Calculated properties

| Compound | Symmetry | Case | Theory | Remark | Result |
|---|---|---|---|---|---|
| amorphous In-Ga-Zn oxide (In:Ga:Zn = 2:3:1) | - | nearest metal to an H on metal at an O vacancy holding one H (charge -1; with two electrons trapped on metals) | HSE06 ΔSCF on r²SCAN geometries | not checked against measurements; a learned potential made the glass; most sites may ionize in a larger cell; some sites include a lasting rearrangement of the glass; most sites are probably less stable than at charge +1 | scatter (1σ) of the core-level Ga 2p binding-energy shift (over 6 sites where that is Ga) 0.26 eV |
| fluorinated monoclinic HfO2(-111), with 18.3 F per nm² | - | surface Hf atom (bonded to 3 O and 4 F; 2.2 Å below the surface's top heavy atom; one of 3 alike) | HSE06 ΔSCF on r²SCAN+rVV10 geometries | its lab check passed, but had no case like this; the surface is metastable, as it has a lower form; its calibration, in a metal, may not carry over; less sure for a transition metal in a compound | core-level Hf 4f7/2 binding energy (from the vacuum level, calibrated to one measured line) 24.86 eV |
| fluorinated wurtzite ZnO(10-10), with 11.9 F per nm² | - | reaction Zn(CH3COO)* + F* + CH3COOH(g) → Zn(CH3COO)2* + HF(g) at a top Zn atom (originally bonded to 4 F and 1 O), 1.34 nm² cell | RPBE//r²SCAN+rVV10 | not checked against measurements; the surface is metastable, as it has a lower form | reaction energy of the ligand's uptake -0.29 eV |
| reaction CHNH2* → CNH2* + H* on Ru/Si-terminated CsCl-type RuSi(110) | - | - | optB88-vdW//rev-vdW-DF2 | the same calculation in rev-vdW-DF2 missed its lab check | activation barrier from the adsorbed reactant 0.58 eV |
| Co substituting for Ni at the Σ3 (112)[1-10] symmetric tilt grain boundary in CsCl-type NiAl | - | 1.24 solute atoms per nm² | PBEsol + Landauer transport | the same calculation in r2SCAN missed its lab check on pure metals' clean boundaries; the solute hardly binds there; the solute's site lies off the boundary plane; the functionals differ widely on the added resistance; what a magnetic solute adds depends strongly on the functional; the functionals differ on the solute's moment; may not be converged; its magnetic state is unsure | specific resistance added to the clean boundary's 0.037 fΩ m²; specific resistance 0.318 fΩ m²; mean electron reflection probability 25.0 %; Landauer conductance per area 0.7881 ×10¹⁵ S/m² |
| clean AlN(0001) with N adatoms | - | reaction 2 N (adatoms) → N2(g) (desorption of a group V dimer) at two adatoms in neighbouring hollows (bare N and bare N), not counting the cost of moving one adatom there from the 2×2 pattern, 1.00 nm² cell | HSE06-D3(BJ)//r²SCAN+rVV10 | not checked against measurements; its electronic state is in doubt; the products lie above the transition state; the saddle covers only part of the step | activation barrier 3.47 eV |
| amorphous In-Ga-Zn-O (In:Ga:Zn = 5:1:3) | - | O atom (bonded to 1 Ga and 2 Zn at 1.85 to 1.95 Å), melt-quench model no. 1, without defects | HSE06 on r²SCAN geometries | such values missed their lab check; a learned potential made the glass | quadrupole coupling C_Q of ¹⁷O 4.32 MHz |
| gadolinium-doped wurtzite AlN (8.33% of cation sites) | - | (0001)-oriented film at +3% biaxial strain, single Al44Gd4N48 special quasirandom structure | r²SCAN+rVV10 | - | density 3.789 g/cm³; effective polar phonon frequency (perpendicular to c) 584 cm-1; effective polar phonon frequency (along c) 531 cm-1 |
| gaseous Ni(CO)2(PF3) | - | name: dicarbonyl(trifluorophosphine)nickel | ωB97X-D3(BJ) | - | Hirshfeld charge on the Ni atom -0.07 e; Hirshfeld charge on each carbonyl ligand 0.01 e; Hirshfeld charge on the trifluorophosphine ligand 0.06 e |
| CH3C(C)CH on Si-terminated TaSi2(10-12) | - | - | rev-vdW-DF2 | this method missed its lab check | formation energy (against CH4(g) and H2(g)) 2.98 eV |
| MgO | Fm-3m, no. 225 | point defect Ge_Mg, uncharged defects at 1E20/cm3, 300 K, relaxation-time approx. | r²SCAN + T-matrix and Boltzmann transport | this method missed its lab check | phonon frequency (below which 50% of the heat is carried) 6.3 THz; phonon mean free path (below which 50% of the heat is carried) 28 nm |
| β-Si3N4 | - | O_i migration, path: the lowest for long-range travel along one line, charge 0 | r²SCAN | not checked against measurements | migration barrier at a hydrostatic volume change of -1.5% 1.155 eV; migration barrier at a hydrostatic volume change of +1.5% 1.062 eV; migration barrier at -2% biaxial strain in the (001) plane 1.176 eV; migration barrier at +2% biaxial strain in the (001) plane 1.065 eV; migration barrier at -1% strain under uniaxial stress along [100] in the most favourable orientation 1.113 eV; migration barrier at +1% strain under uniaxial stress along [100] in the most favourable orientation 1.137 eV |
| Fe | Im-3m, no. 229 | H–vacancy complex, ferromagnetic state, vacancies in thermodynamic equilibrium, H2 pressure of 1 bar, provided no compound precipitates | PBEsol on rescaled RPBE geometries | not checked against measurements | log10 of the solubility in H atoms per host atom (100 °C) -27.1; log10 of the solubility in H atoms per host atom (400 °C) -16.1; log10 of the solubility in H atoms per host atom (800 °C) -10.9 |
| amorphous In-Ga-Zn-O (In:Ga:Zn = 1:3:2) | - | O atom (neighbours Ga at 1.84 Å (which has 4 O), In at 2.12 Å (5 O), In at 2.30 Å (5 O); 2.86 Å from the defect) at an O vacancy (charge +1; the missing O was bonded to 2 In, 1 Ga and 1 Zn; nearest metals In at 1.7 Å, Ga at 1.8 Å, Zn at 2.6 Å, In at 2.6 Å and Ga at 3.7 Å) | r²SCAN | a learned potential made the glass; this form is never the stable one in HSE06 | net s spin on the atom (in its PAW sphere) 0.004 electrons; net p spin on the atom (in its PAW sphere) 0.056 electrons |
| an isolated pair of neutral F and Hf atoms | - | lowest electronic state found, head-on collision, by centre-of-mass energy | scalar-relativistic r²SCAN | not checked against measurements | distance of closest approach (at 300 eV) 0.689 Å; distance of closest approach (at 1000 eV) 0.4901 Å; distance of closest approach (at 3000 eV) 0.3353 Å |
| gas-phase dissociation SnMe2Br⁻ → SnMeBr + CH3⁻ | - | - | ωB97M-V//ωB97X-D3(BJ) | not checked against measurements | dissociation energy at 0 K 3.71 eV |